According to r²SCAN, Al5HfTi2 (I4/mmm) has a volume of 16.4 Å³ per atom.
According to r²SCAN, Au5Pd3 (Cmmm) has a net magnetic moment of 0.00 μB per atom.
According to HSE06, Ag2SSnTe2 (Cc) has a calculated band gap of 0.59 eV.
At the the study of a defect (r²SCAN, against HSE06's band edges) level, a Si antisite on the Mg site in chalcopyrite As2MgSi shows a defect's formation energy in mid-gap, under the growth that favours it of 1.54 eV.
At the r²SCAN level, the (11-3) facet of Pt3Si2Tm (C2/m) (remark: on (11−3), S next to Pt and Tm, H to Pt) shows an energy of H2S's fragments side by side in r2SCAN of -1.89 eV.
According to r²SCAN, the (01-18) facet of CaCo9Lu2 (R-3m) has a surface energy of 1.88 J/m².
According to r²SCAN, the (103) facet of LaNRu2Si2 (I4/mmm) has a work function of 4.21 eV.
At the r²SCAN+U level, PbCeV2O8 (I-4) shows a shear modulus of 44 GPa and a Young's modulus of 117 GPa.
According to r²SCAN, LaNb4O6 (P4/mmm) has a volume of 12.7 Å³ per atom.
At the r²SCAN+D4 level, ordered GeSe0.875S0.125 (P-1) shows a net magnetic moment of 0.00 μB per atom.
At the HSE06+D3 level, ordered Sb2Se0.75S2.25 (P-1) shows a net magnetic moment of 0.00 μB per atom.
According to r²SCAN, ordered Ga0.5Al0.5P (P-4m2) has a volume of 20.4 Å³ per atom.
According to HSE06, MgNa2O4Si (Pc) has a calculated least direct gap of 5.77 eV.
According to r²SCAN, BaMg2O3 (P-3m1) has a formation energy of -2.58 eV per atom.
According to r²SCAN+rVV10, BaZn2(AsO4)2 (P21/c) has a volume of 13.0 Å³ per atom.
At the r²SCAN level, interstitial C in Sc3In2Te6 (C2/m) shows a binding energy of one added C atom of -2.91 eV, a volume that one added C atom takes up of -5.8 Å³ and a change of the cell's net moment with one C atom added of 0.00 μB.
At the r²SCAN level, BiCa2K3O6 (C2/m) shows a density of 4.42 g/cm³, an energy above competing phases of -47 meV/atom and a cohesive energy of 4.25 eV/atom.
At the r²SCAN level, YMn6Sn6 (P6/mmm) shows a formation energy of -0.19 eV per atom.
According to r²SCAN+U+rVV10, MgMn2O6Sn (R3) has a largest atomic moment of 4.03 μB, a magnetisation of 0.87 T and a lead of parallel spins over the best other order of 24 meV per magnetic atom.
At the r²SCAN level, LaPd2Zn2 (I4/mmm) shows a shear modulus of 14 GPa and a Young's modulus of 39 GPa.
At the r²SCAN level, the (010) facet of InZn2Zr2 (Cmmm) shows a work function of 4.52 eV.
At the r²SCAN+rVV10 level, CaLa3Te4 (Cmmm) shows a net magnetic moment of 0.00 μB per atom.
At the r²SCAN level, Ba5Pd2 (C2/c) shows a formation energy of -0.36 eV per atom.
At the r²SCAN+rVV10 level, BLaMgNi3 (P6/mmm) shows a density of 6.79 g/cm³, an energy above competing phases of 25 meV/atom, a cohesive energy of 4.85 eV/atom and a states at Fermi level of 0.47 per eV per atom.